formula, symmetry, method, shear modulus [GPa], elastic modulus [GPa], expt.
ZrTeSe, P3m1, r²SCAN+rVV10, 21, 51, -
WC-type tungsten mononitride, -, DFT-r2SCAN, 177, 463, WN (phase not stated): Young's modulus 390 GPa (single crystal)
rhombohedral Ra₂Pb(AsO₄)₂, "R3̄m, rhombohedral", DFT-r2SCAN, 32, 85, -
orthorhombic ScNiZn, "Pnma, orthorhombic", r²SCAN+rVV10, 35, 95, -
trigonal HfZr₂N₂H, "P3̄m1, trigonal", r²SCAN+rVV10, 81, 215, -
tetragonal CaScBi, "P4/nmm, tetragonal", r²SCAN+rVV10, 31, 76, -
tetragonal LaZrSb, "I4/mmm, tetragonal", DFT-r2SCAN, 37, 94, -
triclinic Y₇ScCr₈Te₈O₄₈, "P1̄, triclinic", r²SCAN+U, 81, 208, -
monoclinic lithium manganese(III) oxide, "C2/m, monoclinic", r²SCAN+U, 69, 172, -
tetragonal ThRh₂Ge₂, "I4/mmm, tetragonal", DFT-r2SCAN, 75, 194, -
rhombohedral Ta₂W₂O₁₁, "R3̄m, rhombohedral", r²SCAN+rVV10, 26, 69, -
orthorhombic Rb₂SeS, "Cmcm, orthorhombic", r²SCAN+rVV10, 7, 20, -
hexagonal Zn₂GeON₂, "P6₃mc, hexagonal", DFT-r2SCAN, 82, 213, -
rhombohedral LiBiGe₃Te₅, "R3m, rhombohedral", DFT-r2SCAN, 12, 32, -
hexagonal Mg₂Ge₃O₈, "P6₃mc, hexagonal", r²SCAN+rVV10, 79, 205, -
monoclinic Co₃Ir₇, "C2/m, monoclinic", DFT-r2SCAN, 173, 435, -
La3Ga5HfO14, P321, DFT-r2SCAN, 49, 131, -
cubic TcRhAl₂, "Fm3̄m, cubic", DFT-r2SCAN, 99, 257, -
Mg4HgS5, I-4, DFT-r2SCAN, 20, 53, -
tetragonal CrGeO₄, "I4₁md, tetragonal", r²SCAN+U, 137, 348, -
rhombohedral Mg₆Al₇, "R3̄m, rhombohedral", DFT-r2SCAN, 26, 68, -
orthorhombic TiCo₅, "Cmmm, orthorhombic", DFT-r2SCAN, 81, 214, -
orthorhombic MnCo₃Ga₂, "Cmmm, orthorhombic", DFT-r2SCAN, 91, 231, -
orthorhombic HfAsSe, "Immm, orthorhombic", r²SCAN+rVV10, 76, 184, -
tetragonal NaTh₄Se₅, "I4/mmm, tetragonal", DFT-r2SCAN, 29, 79, -
IrGe, Pnma, DFT-r2SCAN, 68, 182, -
cubic LiMg₆ScO₈, "Fm3̄m, cubic", DFT-r2SCAN, 117, 281, -
Mg6AuIn3, P21/m, DFT-r2SCAN, 15, 42, -
tetragonal MgNiO₂, "I4₁/amd, tetragonal", r²SCAN+U, 122, 302, -
BaLaAuS3, Cmcm, r²SCAN+rVV10, 25, 65, -
triclinic SrBi₄O₈, "P1̄, triclinic", DFT-r2SCAN, 22, 55, -
AlSiTe, R-3m, r²SCAN+rVV10, 23, 55, -